Within r2SCAN+rVV10, a neutral Se vacancy defect in Th8Co3IrSe4 (R-3m) (lattice site 9e, (x, y, z) = (0.5, 0, 0), at the Se-rich chemical potential) is found to have a defect formation energy without geometry optimisation of 4.54 eV and a change in net magnetisation of 0.0 μB.
A neutral Tl vacancy in SmScHgTl (F-43m) (Tl-rich) was studied in r2SCAN meta-GGA, where its defect formation energy without geometry optimisation equals 1.82 eV and its ΔM_tot (excluding 4f moments) equals 0.1 μB.
Within r2SCAN meta-GGA, a neutral Cu vacancy defect in L12 Cu3Al (Pm-3m) (Cu-rich conditions) is found to have a defect formation energy without geometry optimisation of 1.15 eV and a change in net magnetisation of 0.0 μB.
Within r2SCAN meta-GGA, a neutral Ru vacancy defect in LaRu4B4 (P4_2/n) (Ru-rich conditions) is found to have a defect formation energy without geometry optimisation of 3.16 eV and a change in net magnetisation of 0.0 μB.